## sapphire (alumina), C on the Al site (C_Al), charge -1, atom: C with 3 O at 1.50 Å and 1 Al at 2.10 Å, part of the defect
r2SCAN ΔSCF results
remark: such values missed their lab check
C 1s initial-state CLS vs. C_Al (q = +1): -4.63 eV

## gas-phase dissociation RhMeCl → RhMe + Cl
ωB97M-V//ωB97X-D3(BJ) results
remark: not checked against measurements; a ground state's spin is unsure
bond dissociation energy at 0 K: 3.35 eV

## amorphous In-Ga-Zn oxide (In:Ga:Zn = 2:1:2), In atom (with a share of the trapped electrons; neighbours O at 2.16, 2.18, 2.32 and 2.36 Å; nearest metal In at 2.90 Å; 5.51 Å from the defect) at interstitial H (charge -1; as a hydroxyl; nearest metals In at 2.6 Å, In at 2.6 Å, Zn at 2.7 Å, Zn at 2.8 Å and Zn at 3.0 Å)
HSE06 ΔSCF on r2SCAN geometries results
remark: not checked against measurements; a learned potential made the glass; it may ionize in a larger cell; metals trap two of the electrons, and in HSE06 such forms are almost never as stable as charge +1; includes a lasting rearrangement of the glass; without the cell's charged background, about 0.2 eV higher per unit of positive charge
core-electron binding energy shift ΔCEBE of In 3d from the In mean in the defect-free film: -0.38 eV

## pristine monoclinic HfO2(-111), surface Hf atom (bonded to 6 O, and to N of the adsorbate; 1.0 Å below the adsorbate-free surface's top heavy atom; one of 3 alike) beside the adsorbed product of the step Hf(NEtMe)4 → Hf(NEtMe)3* + NEtMe*, coverage 0.76 per nm²
HSE06 ΔSCF on r2SCAN+rVV10 geometries results
remark: its lab check passed, but had no case like this; its calibration, in a metal, may not carry over; the product may have lower forms; less sure for a transition metal in a compound
hafnium 4f7/2 ionisation energy referred to the adsorbate-free surface's vacuum level after calibration against a single measured line: 21.54 eV

## alpha-quartz SiO2 (space group P3221), interstitial Cu, charge +2, spin 1/2, about C1 symmetry, nucleus: O with 2 Si at 1.63 to 1.67 Å, 2.4 Å from the atom with the most spin
DD-PBE0 on HSE06 geometries results
remark: the sign means little, as η is near 1
electric quadrupole interaction constant eQV_zz/h of O-17: -4.89 MHz

## gaseous InH2Me⁺, doublet, cation of: dihydrido(methyl)indium
ωB97X-D3(BJ) results
In(center)–H(ligand) distance: 1.666 Å
r(In-C): 2.565 Å
smallest C–In–H bond angle: 97 degrees
largest C–In–H bond angle: 98 degrees
H–In–H angle: 166 degrees

## single Nb dopant replacing a host atom 4.4 Å under the W(110) surface
RPBE on rescaled rev-vdW-DF2 geometries results
remark: the same calculation in rev-vdW-DF2 missed its lab check on pure metals
energy to replace one tungsten atom with niobium using the elemental solids as reservoirs: -0.38 eV

## gaseous GeO2, name: germanium dioxide
ωB97M-V//ωB97X-D3(BJ) results
O 2p contribution to the orbital occupied by the extra electron at the optimized anion geometry: 50 %
Ge 4s contribution to the orbital occupied by the extra electron at the optimized anion geometry: 26 %
Ge 4p contribution to the orbital occupied by the extra electron at the optimized anion geometry: 15 %
fraction of the relaxed anion's excess-electron orbital outside the occupied free-atom shells: 9 %
rms radius of the added electron's orbital at the anion equilibrium geometry: 1.8 Å

## the gas-phase dissociative ionization e⁻ + TiF3Cl → TiF2Cl⁺ + F + 2 e⁻
B2GP-PLYP-D3(BJ)//ωB97X-D3(BJ) results
remark: not checked against measurements
thermochemical threshold at 0 K: 14.80 eV

## dissociation of an isolated PbOF2 molecule into PbF2 and O⁻ upon capture of a free electron
PBE0-D3(BJ)//ωB97X-D3(BJ) results
remark: not checked against measurements
thermochemical threshold at 0 K: -0.91 eV

## the aqueous conversion of [La(HO2)(OH)(H2O)6]⁺ (distorted capped square antiprismatic, singlet, ligand bound by 1 O and 1 OH, protonated at coordinated O) to [La(HO2)(OH)(H2O)3]⁺ (trigonal prismatic, singlet, ligand bound by 1 O and 1 OH, protonated at coordinated O), balanced by liquid water; ligand, in any protonation state: peroxide
r2SCAN-D4/SMD//B3LYP-D4 with no outer waters results
remark: not checked against measurements
Gibbs energy change under standard-state conditions at 25 °C: 1.9 kJ/mol

## Ti (titanium) (space group P63/mmc, No. 194), Mn_Ti at the (0001) I2 stacking fault
r²SCAN results
remark: not checked against measurements; this method probably overstates the magnetism
ΔE_seg (site adjacent to the fault plane, nearest position, negative = segregation favored): -0.127 eV
E_seg at the most stable site near the fault, negative for binding: -0.134 eV